Calculated properties

HSE06@PBE run on ordered MoS₁.₅Se₀.₂₅Te₀.₂₅ [Pm] finished: computed energy band gap = 1.00 eV
GW (G0W0 from PBE) run on ordered Mo₀.₅W₀.₅O₃ [P4mm], -3.6% [110] uniaxial strain (remark: doubtful: the cells may differ in a second way, such as a distortion that only some of them made, so their differences needn't come from the stated change) finished: computed energy band gap = 1.15 eV
HSE run on ordered Ba₀.₅Sr₀.₅Ti₀.₅Zr₀.₅O₃ [F-43m], (001) in-plane biaxial strain of -2.4% finished: computed energy band gap = 3.95 eV
PBE+D3 run on Sn2ZnO3 [Cmm2], at 3 GPa finished: computed energy band gap = 0.18 eV
PBEsol0 run on IrSi (iridium silicide) [P2₁3] finished: computed energy band gap = 0.00 eV
GGA-PBEsol run on GeSiN₂O [P2₁], +2% uniaxial deformation along [010], cell otherwise fixed finished: computed energy band gap = 3.55 eV
HSE06@PBE run on ordered Sn₀.₇₅Si₀.₂₅C [P-43m], (001) in-plane biaxial strain of +0.8% finished: computed energy band gap = 2.26 eV
GGA-PBE run on Nb5C2N3 [Immm], +1.2% biaxial strain in the (001) plane finished: computed energy band gap = 0.00 eV
GW (G0W0 from PBE) run on fluorite CaF₂, +4.5% [001]/[110] shear strain finished: computed energy band gap = 10.62 eV [expt.: unstrained CaF2 (Fm-3m): band gap 11.8 eV]
GW (G0W0 from PBE) run on BSb [F-43m] finished: computed energy band gap = 1.12 eV
GGA-PBE run on HfZr₂GeO₈ [I-4], (001) in-plane biaxial strain of -0.5% finished: computed energy band gap = 4.28 eV
PBE0@PBE run on ordered Ge₀.₂₅Si₀.₇₅ [P3m1], +1.6% uniaxial deformation along [0001], cell otherwise fixed finished: computed energy band gap = 1.56 eV
PBE+SOC run on Eu₃GaO (europium gallium oxide) [Pm-3m], +3% [111] uniaxial strain finished: computed energy band gap = 0.00 eV
AM05 run on GaSe, sheet, +2.4% biaxial strain in its plane finished: computed energy band gap = 1.49 eV
HSE run on Zn₃S₂Se [P3m1] finished: computed energy band gap = 2.78 eV
RPBE+D3 run on ordered Sn₀.₅Ge₀.₅C₇ [P-4m2], (001) in-plane biaxial strain of -0.5% finished: computed energy band gap = 1.64 eV
LDA run on Ni4GeSi [Pmc21] finished: computed energy band gap = 0.00 eV
HSE06@PBE run on cotunnite-type BaCl₂, (100) in-plane biaxial strain of -0.75% finished: computed energy band gap = 6.28 eV
GGA-PBEsol run on AuIn₄ intermetallic [Ccce] finished: computed energy band gap = 0.00 eV
LDA run on Rh₂Cu intermetallic [I4/mcm], biaxially strained by +1.5% in the (100) plane, cell otherwise fixed finished: computed energy band gap = 0.00 eV
GGA-PBE run on Hf₂N₂O [Cmc2₁] finished: computed energy band gap = 3.42 eV
PBE+U run on SrPbTi₂O₆ (strontium lead titanium oxide) [Imm2] finished: computed energy band gap = 2.63 eV [expt.: Pb0.5Sr0.5TiO3 (alloy): optical gap 3.55 eV (film)]
rev-vdW-DF2 run on Li₂Cu intermetallic [R3m] finished: computed energy band gap = 0.00 eV
GW (G0W0 from PBE) run on LaLuS₃ (lanthanum lutetium sulfide) [P3m1] (remark: doubtful) finished: computed energy band gap = 3.11 eV